Computed values

GaMgPt2 (No. 123) by GGA-PBEsol => density of states within about 0.4 eV of the Fermi energy 0.246 states/eV per atom
Nb3W2 (No. 12) by GGA-PBEsol => density of states within about 0.4 eV of the Fermi energy 0.807 states/eV per atom